DFT results

Task: estimate the DFT-r2SCAN result for the (110) surface plane of tetragonal Ni<sub>8</sub>P (I4/mmm, #139) (d<sub>slab</sub> = 10.3 Å).
Answer: N(E) within ~0.2 eV of E<sub>F</sub> 1.038 states/eV per atom, electron spin polarization in an energy window around E<sub>F</sub> -57.09 % and maximum local spin moment 0.574 Bohr magnetons

Task: estimate the DFT-PBEsol result for the (10-10) surface of AgF (P63/mmc) (13.2 Å film).
Answer: N(E) within ~0.2 eV of E<sub>F</sub> 0.138 states/eV per atom

Q: What does GAM give for the (101) surface plane of tetragonal Ca<sub>5</sub>Pd<sub>4</sub>Ag (P4/mmm, #123) (d<sub>slab</sub> = 13.7 Å) (remark: doubtful)?
A: The N(E) within ~0.2 eV of E<sub>F</sub> is 0.520 states/eV per atom.

Q: What does DFT-PBEsol give for the (110) surface plane of tetragonal Ru<sub>3</sub>RhAl<sub>4</sub> (P4/mmm, #123) (d<sub>slab</sub> = 6.3 Å)?
A: The N(E) within ~0.2 eV of E<sub>F</sub> is 0.903 states/eV per atom.